Calculations on Ta₄CoIr₃Ge₄ (No. 160) with PBEsol (remark: doubtful: the average over energy may be far from the value at the Fermi level itself, and can even change the other way) yield a density of states within about 0.4 eV of the Fermi energy of 0.462 states/eV per atom.